Calculations on Cs$_{2}$MoF$_{6}$ [I4/mmm, no. 139] with r2SCAN+U yield a maximum atomic magnetic moment μ$_{max}$ of 1.09 μ_B, a magnetization of 0.12 T and a min(E$_{non}$-FM) − E$_{FM}$ of 0.0 meV per magnetic atom.

With r²SCAN, we obtain for Co2SnSe4 [P-42m] a maximum atomic magnetic moment μ$_{max}$ of 2.25 μ_B, a magnetization of 0.00 T and a min(E$_{non}$-FM) − E$_{FM}$ of -132.3 meV per magnetic atom.

Calculations on EuPb3 [Pm-3m] with r²SCAN yield a maximum atomic magnetic moment μ$_{max}$ of 6.91 μ_B, a magnetization of 0.00 T, a magnitude of the spin polarization at the Fermi level of 0.0 % and a min(E$_{non}$-FM) − E$_{FM}$ of -21 meV per magnetic atom.

Calculations on La$_{2}$Co$_{4}$Ge$_{3}$Sb [P4mm, no. 99] with r²SCAN (remark: the magnetic order is undecided) yield a maximum atomic magnetic moment μ$_{max}$ of 1.21 μ_B, a magnetization of 0.00 T, a magnitude of the spin polarization at the Fermi level of 0.0 % and a min(E$_{non}$-FM) − E$_{FM}$ of -3 meV per magnetic atom.

Calculations on VOF2 [Ima2] with GGA-PBE yield a maximum atomic magnetic moment μ$_{max}$ of 0.76 μ_B, a magnetization of 0.00 T, a magnitude of the spin polarization at the Fermi level of 0.0 % and a min(E$_{non}$-FM) − E$_{FM}$ of -8 meV per magnetic atom.

Calculations on Co$_{8}$TiS$_{8}$ [Fm$\bar{3}$m, no. 225] with GGA-PBEsol yield a maximum atomic magnetic moment μ$_{max}$ of 0.56 μ_B, a magnetization of 0.00 T, a magnitude of the spin polarization at the Fermi level of 0.0 % and a min(E$_{non}$-FM) − E$_{FM}$ of -17 meV per magnetic atom.

Calculations on SrRhF$_{7}$ [P$\bar{1}$, no. 2] with r²SCAN yield a maximum atomic magnetic moment μ$_{max}$ of 0.97 μ_B, a magnetization of 0.00 T and a min(E$_{non}$-FM) − E$_{FM}$ of -2 meV per magnetic atom.

Calculations on VMoO$_{3}$F [Amm2, no. 38] with r2SCAN+U yield a maximum atomic magnetic moment μ$_{max}$ of 1.44 μ_B, a magnetization of 0.69 T, a magnitude of the spin polarization at the Fermi level of 100 % and a min(E$_{non}$-FM) − E$_{FM}$ of 55 meV per magnetic atom.

With r2SCAN+D4, we obtain for Li$_{3}$MoBr$_{6}$ [R3m, no. 160] a maximum atomic magnetic moment μ$_{max}$ of 1.98 μ_B and a magnetization of 0.00 T.

Calculations on OsI2F4 [C2/m] with r²SCAN yield a maximum atomic magnetic moment μ$_{max}$ of 1.21 μ_B, a magnetization of 0.15 T and a min(E$_{non}$-FM) − E$_{FM}$ of 1.3 meV per magnetic atom.

Calculations on ordered Sr$_{0.5}$Ca$_{0.5}$CrP [P4mm, no. 99] with r²SCAN yield a maximum atomic magnetic moment μ$_{max}$ of 3.45 μ_B, a magnetization of 0.00 T, a magnitude of the spin polarization at the Fermi level of 0.0 % and a min(E$_{non}$-FM) − E$_{FM}$ of -379 meV per magnetic atom.

With r²SCAN, we obtain for K$_{6}$TiTe$_{4}$ [P6$_{3}$mc, no. 186] (remark: the magnetic order is undecided) a maximum atomic magnetic moment μ$_{max}$ of 1.59 μ_B, a magnetization of 0.05 T and a min(E$_{non}$-FM) − E$_{FM}$ of 0.0 meV per magnetic atom.

With r2SCAN+U+rVV10, we obtain for Mg$_{4}$NiO$_{4}$(OH)$_{2}$ [P$\bar{3}$m1, no. 164] (remark: the magnetic order is undecided) a maximum atomic magnetic moment μ$_{max}$ of 1.70 μ_B, a magnetization of 0.21 T and a min(E$_{non}$-FM) − E$_{FM}$ of 0.0 meV per magnetic atom.

Calculations on UBeSi [P6$_{3}$/mmc, no. 194] with r²SCAN yield a maximum atomic magnetic moment μ$_{max}$ of 2.19 μ_B, a magnetization of 0.00 T, a magnitude of the spin polarization at the Fermi level of 0.0 % and a min(E$_{non}$-FM) − E$_{FM}$ of -56 meV per magnetic atom.

With GGA-PBE, we obtain for Eu2RhIr [Amm2] a maximum atomic magnetic moment μ$_{max}$ of 6.65 μ_B, a magnetization of 1.53 T, a magnitude of the spin polarization at the Fermi level of 66 % and a min(E$_{non}$-FM) − E$_{FM}$ of 22 meV per magnetic atom.

With r2SCAN+U, we obtain for Sr3CrO5 [P63mc] (remark: the magnetic order is undecided) a maximum atomic magnetic moment μ$_{max}$ of 1.53 μ_B, a magnetization of 0.16 T and a min(E$_{non}$-FM) − E$_{FM}$ of 0.0 meV per magnetic atom.